Simulation summary

Calculations on Au6Ag15Zn10Ni2 (P1) (long dopant–dopant distance) with GGA-PBEsol yield an electronic density of states near the Fermi level (within about 0.4 eV) of 0.344 states/eV per atom.
With HSE06 hybrid DFT, we obtain for Au at the Cu position (site 2 of 2) in YbCu2 (P63/mmc) (doped with 12.5% gold) an electronic density of states near the Fermi level (within about 0.4 eV) of 0.391 states/eV per atom.
Calculations on Ir at the Ru position (site 1 of 2) in Ba4LaRu3O12 (R-3m) (1 in every 6 substituted) with r2SCAN meta-GGA (remark: not the ground state) yield an electronic density of states near the Fermi level (within about 0.4 eV) of 0.212 states/eV per atom, a spin polarization around the Fermi energy of -77.57 %, a total spin moment ms of the cell of 9 μ_B and a largest local spin magnetic moment μ_spin of 1.177 μ_B.
Calculations on Mn2Fe3Al3 (Immm) with GGA-PBEsol yield an electronic density of states near the Fermi level (within about 0.4 eV) of 0.931 states/eV per atom.
Calculations on neutral antisite Cu on the Sb sublattice in AgCuSbS4 (Imma) (cell size N_atoms = 28) with r²SCAN+D3(BJ) yield an electronic density of states near the Fermi level (within about 0.4 eV) of 0.463 states/eV per atom.
Calculations on W (Pm-3n) with HLE17 yield an electronic density of states near the Fermi level (within about 0.4 eV) of 0.504 states/eV per atom.
With GGA-PBEsol, we obtain for CoCu3Sn6 (P3m1) an electronic density of states near the Fermi level (within about 0.4 eV) of 0.460 states/eV per atom and an enthalpy of mixing ΔH_mix from the P63/mmc end members Cu2Sn3 and Co2Sn3 of -4.829 meV per atom.
With rev-vdW-DF2, we obtain for In substituting for Hf (15-fold site) in Hf5Si3 (P63/mcm) (1 in 20) an electronic density of states near the Fermi level (within about 0.4 eV) of 0.519 states/eV per atom.
With rSCAN, we obtain for Ca2IrO4 (Cmmm) an electronic density of states near the Fermi level (within about 0.4 eV) of 0.408 states/eV per atom.
With HSEsol, we obtain for ZrTi3N4 (I4/mmm) an electronic density of states near the Fermi level (within about 0.4 eV) of 0.332 states/eV per atom.
With HSE06 hybrid DFT, we obtain for a neutral N vacancy (site 2 of 4) in HfZr6N7 (C2/m) (28-atom cell) an electronic density of states near the Fermi level (within about 0.4 eV) of 0.282 states/eV per atom.
Calculations on Lu substituting for Sb (site 1 of 3) in hexagonal Sb2Te (P-3m1) (1 in 24) with r²SCAN-L yield an electronic density of states near the Fermi level (within about 0.4 eV) of 0.247 states/eV per atom.